{"formula": "amorphous InGaZnO4", "case": "In atom (bonded to 5 O and 1 H; to 6 O without the defect; 2.15 Å from the defect) at an O vacancy holding one H (charge -1; as H on metal; the missing O was bonded to 3 In and 1 Zn; nearest metals Zn at 1.7 Å, In at 2.0 Å, In at 2.3 Å, In at 2.3 Å and Zn at 3.0 Å)", "xc": "HSE06 on r2SCAN geometries", "remark": "such values missed their lab check, which had only other elements; a learned potential made the glass; it may ionize in a larger cell; metals trap two of the electrons, and in HSE06 such forms are almost never as stable as charge +1", "C_Q(¹¹⁵In) [MHz]": 231}